Within DFT (PBEsol), BaIn2 (P63/mmc, hexagonal) (remark: doubtful) is found to have a DOS within ~0.4 eV of E_F of 0.168 states/eV per atom.